asymmetric 33.6° grain boundary (-2 -13 5)/(-3 -3 2) (Σ33) in bcc Nb by LAK + Landauer transport (remark: the same calculation in r2SCAN missed its lab check; a form of nearly equal energy has another resistance) -> specific resistance 0.589 fΩ m², mean electron reflection probability (incident from the (-2 -13 5) grain) 52.7 %, mean electron reflection probability (incident from the (-3 -3 2) grain) 51.9 %, Landauer conductance per area 0.8880 ×10¹⁵ S/m²
bcc Mo(110) / 7.2 F atoms per nm² / hcp Ru(0001) junction, bottom-to-top order, 14:15 surface-cell match, maximum strain 1.4%, 11° twist between close-packed rows of successive crystals by LAK + Landauer transport (remark: the same calculation in r2SCAN missed its lab check on sharp joins of pure metals; an idealized interface) -> specific resistance 1.19 fΩ m², mean electron reflection probability (incident from the lower Mo) 54.5 %, mean electron reflection probability (incident from the upper Ru) 69.1 %, Landauer conductance per area 0.5180 ×10¹⁵ S/m²
bcc Mo(110) / 4 atomic planes of bcc Ta(110) / CsCl-type NiAl(110) junction, written from the bottom layer up, lattice-matched with 6:6:4 surface cells, strains up to 2.4%, close-packed rows misoriented by 0° at the lower interface and 16° at the upper by LAK + Landauer transport (remark: the same calculation in r2SCAN missed its lab check on sharp joins of pure metals; an idealized interface; a layer is distorted or partly rebuilt) -> specific resistance 2.60 fΩ m², mean electron reflection probability (incident from the lower Mo) 73.7 %, mean electron reflection probability (incident from the upper NiAl) 73.2 %, Landauer conductance per area 0.2829 ×10¹⁵ S/m²
Σ9 (221)[1-10] symmetric tilt grain boundary in bcc Mo by r²SCAN + Landauer transport (remark: this method missed its lab check; may not be converged) -> specific resistance 0.892 fΩ m², mean electron reflection probability 51.6 %, Landauer conductance per area 0.5790 ×10¹⁵ S/m²
bcc W(110)/H (3.5 atoms/nm²)/bcc W(110) interface, written bottom/top, parallel close-packed rows by r²SCAN + Landauer transport (remark: this method missed its lab check on sharp joins of pure metals; an idealized interface) -> specific resistance 0.193 fΩ m², mean electron reflection probability 13.4 %, Landauer conductance per area 0.6953 ×10¹⁵ S/m²
hcp Ru(0001) / one sheet of graphene / fcc Rh(111) junction, layers listed bottom up, coincidence at 13:16:13 surface cells, strain ≤ 0.8%, successive twists 14° then 14° between close-packed directions, zigzag direction for the 2D sheet by PBEsol + Landauer transport (remark: the same calculation in r2SCAN missed its lab check on sharp joins of pure metals; an idealized interface; a layer is distorted or partly rebuilt) -> specific resistance 1.97 fΩ m², mean electron reflection probability (incident from the lower Ru) 76.1 %, mean electron reflection probability (incident from the upper Rh) 81.7 %, Landauer conductance per area 0.4014 ×10¹⁵ S/m²
O-decorated interface (28.2 O/nm²) between two (110)-oriented C11b MoSi₂ crystals, written bottom/top, parallel close-packed rows by LAK + Landauer transport (remark: the same calculation in r2SCAN missed its lab check on sharp joins of pure metals; an idealized interface; sensitive to the cell, as the crystal has few channels; tunneling, so only an order of magnitude; a lower structure may exist) -> specific resistance 9690 fΩ m², mean electron reflection probability 99.9 %, Landauer conductance per area 0.0001031 ×10¹⁵ S/m²
the bcc Mo(110) / D513 Pd2Al3(11-20) junction, listed from the bottom up, matched at 11:2 surface cells, strained by up to 0.6%, each crystal's close-packed rows turned from the last one's by 8° by r²SCAN + Landauer transport (remark: this method missed its lab check on sharp joins of pure metals; an idealized interface) -> specific resistance 2.38 fΩ m², mean electron reflection probability (incident from the lower Mo) 77.0 %, mean electron reflection probability (incident from the upper Pd2Al3) 50.2 %, Landauer conductance per area 0.2671 ×10¹⁵ S/m²
junction in which an hcp titanium (0001) film of 7 atomic planes joins two bcc molybdenum (110) surfaces, listed bottom to top, 15:14:15 surface-cell match, strain ≤ 0.9%, close-packed rows parallel by PBEsol + Landauer transport (remark: the same calculation in r2SCAN missed its lab check on sharp joins of pure metals; an idealized interface) -> specific resistance 3.51 fΩ m², mean electron reflection probability 80.8 %, Landauer conductance per area 0.2300 ×10¹⁵ S/m²
bcc Mo(110) / bcc W(110) junction, the lowest in energy of 3 small samples, listed from the bottom up, strained by up to 0.3%, close-packed rows parallel, with about 25% of the atoms exchanged at random between the two interfacial planes by r²SCAN + Landauer transport (remark: this method missed its lab check on sharp joins of pure metals; the mixing is imposed, and needn't be stable) -> specific resistance 0.287 fΩ m², mean electron reflection probability (incident from the lower Mo) 35.3 %, mean electron reflection probability (incident from the upper W) 7.59 %, Landauer conductance per area 0.7464 ×10¹⁵ S/m²
Σ93 (825)[11-2] symmetric tilt grain boundary in fcc Cu by PBEsol + Landauer transport (remark: the same calculation in r2SCAN missed its lab check) -> specific resistance 0.126 fΩ m², mean electron reflection probability 12.6 %, Landauer conductance per area 1.007 ×10¹⁵ S/m²
(111)/(110) interphase boundary between fcc aluminum and CsCl-structure RhAl, ordered bottom → top, 13:7 lateral supercell, strained ≤1.3%, close-packed directions in parallel by PBEsol + Landauer transport (remark: the same calculation in r2SCAN missed its lab check on sharp joins of pure metals; an idealized interface) -> specific resistance 1.83 fΩ m², mean electron reflection probability (incident from the lower Al) 80.2 %, mean electron reflection probability (incident from the upper RhAl) 28.1 %, Landauer conductance per area 0.2953 ×10¹⁵ S/m²
asymmetric 40.5° grain boundary (5 -14 3)/(-5 -13 6) (Σ23) in CsCl-type OsAl by PBEsol + SOC + Landauer transport (remark: the same calculation in r2SCAN missed its lab check on pure metals' clean boundaries; a lower structure may exist; a form of nearly equal energy has another resistance) -> specific resistance 1.43 fΩ m², mean electron reflection probability (incident from the (5 -14 3) grain) 63.7 %, mean electron reflection probability (incident from the (-5 -13 6) grain) 64.0 %, Landauer conductance per area 0.4455 ×10¹⁵ S/m²
the Σ3 (11-1)/(-1-15)[1-10] asymmetric tilt grain boundary in L12 Al3Sc by LAK + Landauer transport (remark: the same calculation in r2SCAN missed its lab check on pure metals' clean boundaries) -> specific resistance 2.18 fΩ m², mean electron reflection probability (incident from the (11-1) grain) 53.6 %, mean electron reflection probability (incident from the (-1-15) grain) 56.3 %, Landauer conductance per area 0.2523 ×10¹⁵ S/m²
Σ29 (423)[11-2] symmetric tilt grain boundary in CsCl-type NiAl by LAK + Landauer transport (remark: the same calculation in r2SCAN missed its lab check on pure metals' clean boundaries) -> specific resistance 0.546 fΩ m², mean electron reflection probability 36.6 %, Landauer conductance per area 0.6701 ×10¹⁵ S/m²
Σ61 (954)[-111] symmetric tilt grain boundary in fcc Rh by r²SCAN + Landauer transport (remark: this method missed its lab check; may not be converged) -> specific resistance 0.398 fΩ m², mean electron reflection probability 47.9 %, Landauer conductance per area 1.203 ×10¹⁵ S/m²
the fcc Cu(111) / C49 ZrSi2(001) junction, listed from the bottom up, matched at 19:4 surface cells, strained by up to 2.4%, each crystal's close-packed rows turned from the last one's by 1° by PBEsol + Landauer transport (remark: the same calculation in r2SCAN missed its lab check on sharp joins of pure metals; an idealized interface; may not be converged) -> specific resistance 5.07 fΩ m², mean electron reflection probability (incident from the lower Cu) 87.0 %, mean electron reflection probability (incident from the upper ZrSi2) 60.7 %, Landauer conductance per area 0.1456 ×10¹⁵ S/m²
Σ41 (443)[1-10] symmetric tilt grain boundary in CsCl-type RhAl by PBEsol + Landauer transport (remark: the same calculation in r2SCAN missed its lab check on pure metals' clean boundaries; a lower structure may exist) -> specific resistance 3.73 fΩ m², mean electron reflection probability 61.6 %, Landauer conductance per area 0.1650 ×10¹⁵ S/m²
bcc W(110)/melt-quenched TiN/bcc W(110) junction with a TiN thickness of about 10 Å, 3-sample average of small cells, stacking order bottom to top, parallel close-packed rows by r²SCAN + Landauer transport (remark: this method missed its lab check on sharp joins of pure metals; a learned potential made the glass; the film is partly ordered) -> specific resistance 4.56 fΩ m²
W2N (fcc metal with ordered N in half of its octahedral holes)(001) / bcc W(110) junction, bottom-to-top order, 3:8 surface-cell match, maximum strain 2.3%, 8° twist between close-packed rows of successive crystals by LAK + Landauer transport (remark: the same calculation in r2SCAN missed its lab check on sharp joins of pure metals; an idealized interface; may not be converged; a lower structure may exist) -> specific resistance 3.47 fΩ m², mean electron reflection probability (incident from the lower W2N) 71.0 %, mean electron reflection probability (incident from the upper W) 71.4 %, Landauer conductance per area 0.2053 ×10¹⁵ S/m²
the Σ51 (117)[1-10] symmetric tilt grain boundary in rock-salt HfN by r²SCAN + Landauer transport (remark: this method missed its lab check on pure metals' clean boundaries; may not be converged) -> specific resistance 2.88 fΩ m², mean electron reflection probability 75.8 %, Landauer conductance per area 0.2632 ×10¹⁵ S/m²
the bcc Mo(110) / W-terminated W5Si3-type W5Si3(110) junction, listed from the bottom up, matched at 18:4 surface cells, strained by up to 2.3%, each crystal's close-packed rows turned from the last one's by 7° by r²SCAN + Landauer transport (remark: this method missed its lab check on sharp joins of pure metals; an idealized interface; may not be converged) -> specific resistance 2.71 fΩ m², mean electron reflection probability (incident from the lower Mo) 78.7 %, mean electron reflection probability (incident from the upper W5Si3) 51.1 %, Landauer conductance per area 0.2399 ×10¹⁵ S/m²
Mo (bcc)/Rh (fcc) heterojunction with (110)/(111) interface planes, bottom-to-top order, 9:11 surface-cell match, maximum strain 2.2%, 5° twist between close-packed rows of successive crystals by PBEsol + Landauer transport (remark: the same calculation in r2SCAN missed its lab check; an idealized interface) -> specific resistance 0.886 fΩ m², mean electron reflection probability (incident from the lower Mo) 44.2 %, mean electron reflection probability (incident from the upper Rh) 71.3 %, Landauer conductance per area 0.6515 ×10¹⁵ S/m²
fcc-Ir GB Σ17(223) (symmetric tilt about [11̄0]) by PBEsol + Landauer transport (remark: the same calculation in r2SCAN missed its lab check) -> specific resistance 0.519 fΩ m², mean electron reflection probability 50.5 %, Landauer conductance per area 0.9724 ×10¹⁵ S/m²